First-principles data

- Na4MoWO8 (space group F-43m), +2.4% uniaxial strain along [110], other dimensions held: PBEsol (remark: doubtful) electron band mass 7.23 m_e
- Cs2Sn2Cl3Br3 (space group P4mm): PBE electron band mass 0.16 m_e
- MoSiC2 (space group P-4m2): SevenNet-0 (machine-learned potential) lowest zone-centre optic mode frequency (negative when imaginary) 160.4 1/cm
- Al4Sb3P (space group P-43m), -1% biaxial strain in the (001) plane: PET-OMat-S+D3(BJ) (machine-learned potential) lowest zone-centre optic mode frequency (negative when imaginary) 59.59 1/cm
- GaN (space group P-6m2): vdW-DF-C09 (remark: doubtful: it relaxed to a cell whose proportions differ from the given one's by over 8%) lowest zone-centre optic mode frequency (negative when imaginary) -182.5 1/cm
- Cu3In2AlO6 (space group C2/m), +4.5% uniaxial strain along [001], other dimensions held: PBE longitudinal stress in uniaxial tension (+) or compression (−) 10.31 GPa
- Zr3TiO6Se2 (space group Pm): MACE-MPA-0+D3(BJ) (machine-learned potential) formation energy from the elements -2.75 eV per atom
- GeSi2 (space group Imm2): PBE0@PBE calculated band gap 1.65 eV
- InAlSb2 (space group P-4m2): optB86b-vdW calculated band gap 0.50 eV
- KSrHfBiO6 (space group F-43m), +2.25% biaxial strain in the (001) plane: PBEsol strain-induced change in total energy 14.45 meV atom⁻¹, average in-plane stress (σ_xx + σ_yy)/2 (tensile > 0) 7.137 GPa
- Sn6PbSi3 (space group Cm): PBE density of states within about 0.2 eV of the Fermi energy 0.034 states/eV per atom
- alpha-CsSO2F (space group Pnma), -3% biaxial strain in the (001) plane: PBE0@PBE calculated minimum direct band gap 7.030 eV